Simulation summary

We ran MACE-MPA-0 (machine-learned potential) on NbV6 (space group No. 148) and found that its elastic constant C44 is 53.01 GPa, its Poisson's ratio (Hill average) is 0.432, its longitudinal speed of sound in a polycrystal is 5.382 km/s, its transverse speed of sound in a polycrystal is 1.867 km/s and its elastic Debye temperature is 261.7 K.
When InSb2O4Br (space group No. 123) is calculated with MACE-MPA-0 (machine-learned potential), the elastic constant C44 is 17.02 GPa, the Poisson's ratio (Hill average) is 0.286, the longitudinal speed of sound in a polycrystal is 4.229 km/s, the transverse speed of sound in a polycrystal is 2.317 km/s and the elastic Debye temperature is 304.9 K.
We ran MACE-MPA-0 (machine-learned potential) on Ni2ReTi3 (space group No. 123) and found that its elastic constant C44 is 48.21 GPa, its Poisson's ratio (Hill average) is 0.347, its longitudinal speed of sound in a polycrystal is 5.032 km/s, its transverse speed of sound in a polycrystal is 2.437 km/s and its elastic Debye temperature is 337.0 K.
We ran PET-MAD-S 1.6 (machine-learned potential) on IrLaSr (space group No. 156) and found that its elastic constant C44 is 7.92 GPa, its Poisson's ratio (Hill average) is 0.327, its longitudinal speed of sound in a polycrystal is 2.561 km/s, its transverse speed of sound in a polycrystal is 1.298 km/s and its elastic Debye temperature is 130.9 K.
We ran SevenNet-0 (machine-learned potential) on NiPdGe2Si2 (space group No. 166) (remark: doubtful: it relaxed to a cell whose proportions differ from the given one's by over 8%) and found that its elastic constant C44 is 16.14 GPa, its Poisson's ratio (Hill average) is 0.454, its longitudinal speed of sound in a polycrystal is 4.572 km/s, its transverse speed of sound in a polycrystal is 1.327 km/s and its elastic Debye temperature is 179.7 K.
We ran N12 on AlCuPdIr (space group No. 216) and found that its elastic constant C44 is 106.8 GPa, its Poisson's ratio (Hill average) is 0.339, its longitudinal speed of sound in a polycrystal is 4.958 km/s, its transverse speed of sound in a polycrystal is 2.450 km/s and its elastic Debye temperature is 345.6 K.
We ran DFT-PBEsol on Pd4W (space group No. 139) and found that its elastic constant C44 is 112.7 GPa, its Poisson's ratio (Hill average) is 0.328, its longitudinal speed of sound in a polycrystal is 4.969 km/s, its transverse speed of sound in a polycrystal is 2.513 km/s and its elastic Debye temperature is 342.4 K.
When Zn3Cd3S2Se4 (space group No. 156) is calculated with Stillinger-Weber (force field), the elastic constant C44 is 28.97 GPa, the Poisson's ratio (Hill average) is 0.279, the longitudinal speed of sound in a polycrystal is 4.554 km/s, the transverse speed of sound in a polycrystal is 2.522 km/s and the elastic Debye temperature is 289.4 K.
When Zn3Hg2SSe4 (space group No. 160) is calculated with PET-OMat-S (machine-learned potential), the elastic constant C44 is 19.12 GPa, the Poisson's ratio (Hill average) is 0.316, the longitudinal speed of sound in a polycrystal is 3.581 km/s, the transverse speed of sound in a polycrystal is 1.857 km/s and the elastic Debye temperature is 209.9 K.
We ran PET-OMAD-S (machine-learned potential) on YScIn (space group P4/nmm) and found that its elastic constant C44 is 21.24 GPa and its Poisson's ratio (Hill average) is 0.315.
We ran DFT-PBEsol on Ag2Ba2AsP (space group No. 187) and found that its elastic constant C44 is 31.16 GPa, its Poisson's ratio (Hill average) is 0.244, its longitudinal speed of sound in a polycrystal is 3.986 km/s, its transverse speed of sound in a polycrystal is 2.318 km/s and its elastic Debye temperature is 258.8 K.
We ran DFT-PBEsol on LaRb2CsI6 (space group No. 146) and found that its elastic constant C44 is 2.96 GPa, its Poisson's ratio (Hill average) is 0.380, its longitudinal speed of sound in a polycrystal is 1.753 km/s, its transverse speed of sound in a polycrystal is 0.771 km/s and its elastic Debye temperature is 68.53 K.
When ZnMg4O5 (space group No. 160) is calculated with SevenNet-l3i5 (machine-learned potential), the elastic constant C44 is 38.41 GPa, the Poisson's ratio (Hill average) is 0.331, the longitudinal speed of sound in a polycrystal is 7.367 km/s, the transverse speed of sound in a polycrystal is 3.700 km/s and the elastic Debye temperature is 534.9 K.
We ran DFT-HSE06 on PdLaSb (space group No. 216) and found that its elastic constant C44 is 32.52 GPa, its Poisson's ratio (Hill average) is 0.303, its longitudinal speed of sound in a polycrystal is 4.153 km/s, its transverse speed of sound in a polycrystal is 2.208 km/s and its elastic Debye temperature is 246.9 K.
When Ti3HfC2N2 (space group No. 123) is calculated with GFN1-xTB (tight binding), the elastic constant C44 is 115.9 GPa, the Poisson's ratio (Hill average) is 0.269, the longitudinal speed of sound in a polycrystal is 7.098 km/s, the transverse speed of sound in a polycrystal is 3.991 km/s and the elastic Debye temperature is 612.9 K.
When chalcopyrite cadmium silicon phosphide is calculated with DFT-r2SCAN, the elastic constant C44 is 58.57 GPa, the highest zone-centre vibration of the computed cell is 477.9 cm⁻¹, the Poisson's ratio (Hill average) is 0.280, the longitudinal speed of sound in a polycrystal is 5.967 km/s, the transverse speed of sound in a polycrystal is 3.297 km/s and the elastic Debye temperature is 394.9 K. In experiments on it, the Debye temperature is 282 K (chalcopyrite).